Calculated properties

In the lab, HfO2 (phase not stated) at ambient pressure shows a smallest direct gap of 5.9 eV. When HfO2 (P42/nmc) (pressure: 5 GPa) is calculated with r2SCAN, the calculated minimum direct band gap is 5.387 eV.
When Ca2GaAl (R3m) is calculated with HISS, the density of states N(E) averaged over approximately EF ± 0.2 eV is 0.414 states/eV per atom and the average vF is 4.740 10⁵ m/s.
When InCu3Ag2 (P-62m) is calculated with PBEsol, the basal-plane ρλ is 10.79 10⁻¹⁶ Ω m², the bulk resistivity × MFP, c direction is 7.423 10⁻¹⁶ Ω m², the Voigt-Reuss-Hill Poisson ratio ν_VRH is 0.371, the longitudinal sound velocity vl (polycrystalline) is 4.227 km s⁻¹, the polycrystalline transverse sound velocity is 1.912 km s⁻¹ and the Debye temperature ΘD from the average sound velocity is 261.4 K.
We ran PBEsol on SrZn2P2 (P-3m1) and found that its lowest zone-center optical phonon frequency (negative if imaginary) is 82.52 cm^-1, its mean κ_lat (T = 300 K) is 8.703 W/m-K, its 300 K lattice thermal conductivity (LTC) transverse to the c axis is 10.15 W/m-K, its c-axis component of the lattice thermal conductivity tensor at room temperature is 5.810 W/m-K and its average lattice thermal conductivity of the isotopically pure crystal at room temperature is 9.210 W/m-K.